Simulation summary

crystal & space group & case & functional & remark & result \\
\hline
SiH(NMe2)3 adsorbed on amorphous HfO2 with 6.7 F per nm² & - & coverage 0.84 per nm², intact & r2SCAN+rVV10 & one small patch, and a learned potential made the glass; the surface is metastable, as it has a lower form & shortest adsorbate–surface N–Hf distance 2.45 Å; largest Si-N bond length change upon adsorption 0.095 Å; largest C-N bond length change upon adsorption 0.051 Å; largest C-H bond length change upon adsorption -0.010 Å \\
HfZrO4 & P-1, No. 2 & titanium in an interstitial position, ordered alloy & HSE06 hybrid DFT & a lower state may be missing; less sure for a partly filled d or f shell; a charge may not be stable; the carriers may be the host's own; the host's gap may be too narrow; this method missed its lab check & ε(-/2-) − Ev 5.32 eV; Ec − ε(-/2-) 0.13 eV \\
zinc-blende ZnSe & - & zinc-site phosphorus, defects of charge +1 at 1 × 10²⁰ cm⁻³, no scattering by free electrons or holes & PBEsol (partly with r2SCAN force constants) + T-matrix and Boltzmann transport & the same calculation in r2SCAN missed its lab check on dopants that give free carriers; the defect's scattering is probably a little low; from a small supercell, whose images affect the defect strongly & kL (T = 200 K) 11.9 W/(m K); kL (T = 400 K) 6.87 W/(m K); kL (T = 600 K) 4.77 W/(m K) \\
amorphous ternary oxide containing gallium and zinc in a mole ratio of 2 to 1 & - & Ga atom (bonded to 5 O; 3.51 Å from the defect) at an O vacancy holding two H (charge +2; as one H on metal and a hydroxyl; the missing O was bonded to 2 Ga and 2 Zn; nearest metals Ga at 1.9 Å, Zn at 1.9 Å, Ga at 2.4 Å, Zn at 2.5 Å and Zn at 3.3 Å) & LAK on r2SCAN geometries & such values missed their lab check; a learned potential made the glass & gallium-71 quadrupolar coupling C_Q -10.1 MHz \\
pristine (110) face of NiAl & - & ordered monolayer of the phosphonic acid C18H39O3P (R-PO(OH)2 → RPO3H* + ½ H2, R = octadecyl), areal density 4.33 nm⁻², 1-molecule supercell & rev-vdW-DF2 & - & count of tail torsion angles in the gauche state 0 per cell; avg. no. of bonds to substrate 2 per molecule; bond length ⟨r(O_mol–Al_surf)⟩ 1.90 Å \\
B1-phase Al0.67Sc0.33N with Ca occupying 4.17% and Hf occupying 4.17% of cation sites & - & 0 GPa, Al28Sc16Hf2Ca2N48 quasirandom supercell, single configuration & r2SCAN+rVV10 & this method missed its lab check & relative energy with respect to the wurtzite phase 86.4 meV per formula unit \\
HiPr-amd adsorbed on Ni/Si-terminated NiSi(010) (axes b < a < c) & - & HiPr-amd: N,N'-diisopropylacetamidine & detailed balance with unit sticking on rev-vdW-DF2 & this method missed its lab check on binding energies & log₁₀ of the desorption rate coefficient in s⁻¹ at 200 °C -3.5; log₁₀ of the desorption rate coefficient in s⁻¹ at 300 °C 0.7; log₁₀ of the desorption rate coefficient in s⁻¹ at 400 °C 3.6 \\
MgO & Fm-3m & Li on Mg's site next to Ti on Mg's site, in its lowest form at each charge & HSE06 hybrid DFT & not checked against measurements & ε(+/0) − Ev 3.53 eV; linear pressure coefficient of ε(+1/0) − E_VBM 5 meV/GPa; d[EC − ε(+1/0)]/dP 60 meV/GPa \\
cleavage of the Hf–O bond of the hafnium silicate cluster model Hf(OSiH3)2(OH)-OSiH3 by HF2⁻ in water & - & microsolvated by 3 extra waters, 1 mol/L etchant, metal binds the entering ligand first & ωB97M-V/C-PCM//B3LYP-D4 & this method missed its lab check; the metal has fewer neighbors than in many solids, so may react far more easily than its film; the metal may hold too few waters; ωB97M-V's barriers on metals are below measured ones; forms with a further bridge, which can be much lower, were left out & activation free energy at 25 °C (largest rise from the reactants or any earlier minimum) 75.2 kJ mol⁻¹; log10 of the per-bond transition state theory rate in s⁻¹ at 25 °C in 1 M etchant -0.4 \\
the aqueous cleavage of the Si-O bond of Si(OH)F2-OSiH3 (a cluster model of SiO2) by F⁻ & - & 4 further explicit waters, etchant at 1 mol/L, associative path & r2SCAN-D4/SMD//B3LYP-D4 & this method missed its lab check & Gibbs free energy of association of the separated reactants into the reactant complex at 25 °C 2.1 kJ mol⁻¹; relative free energy ΔG of the adduct IM1 at 25 °C (separated reactants taken as zero) -22.6 kJ mol⁻¹; Gibbs energy of the Si–O bond-forming transition state (TS2) at 25 °C measured from the reactants at infinite separation 6.8 kJ mol⁻¹; G_rel of intermediate 2 (adduct, 25 °C, reference: reactants at infinite separation) 5.1 kJ mol⁻¹; TS3 Gibbs energy vs. free reactants (2 H transfers, 25 °C) 26.4 kJ mol⁻¹; Gibbs free energy of the third intermediate (adduct) relative to the separated reactants at 25 °C 30.6 kJ mol⁻¹ \\
amorphous In2O3 & - & O atom (bonded to 4 In; 3.64 Å from the defect) at an O vacancy (charge +2; the missing O was bonded to 3 In; nearest metals In at 2.3 Å, In at 2.4 Å, In at 3.3 Å, In at 3.4 Å and In at 4.0 Å) & r2SCAN meta-GGA & such values missed their lab check; a learned potential made the glass; includes a lasting rearrangement of the glass & ¹⁷O quadrupole coupling constant (C_Q) -2.02 MHz; asymmetry parameter η of the electric field gradient tensor 0.79 \\
NH2/NH-terminated a-Si3N4 (4.3 NH2 nm⁻², 4.3 NH nm⁻²) & - & surface N atom (bonded to H and Si, and to C of the adsorbate; donating an H bond to N; 0.6 Å below the adsorbate-free surface's top heavy atom) beside reacted 2,2,6,6-tetramethyl-3,5-heptanedione (enol) (inserted into a surface Si-N bond), coverage = 0.43/nm2 & PBEsol ΔSCF on r2SCAN+rVV10 geometries & its lab check passed, but had no case like this; one small patch, and a learned potential made the glass; the surface is metastable, as it has a lower form; other products may be lower & EB(N 1s) (adsorbate-free surface E_vac = 0, calibrated to one experimental line) 401.68 eV; binding energy offset of the nitrogen 1s photoemission peak from the substrate's own peak 0.51 eV \\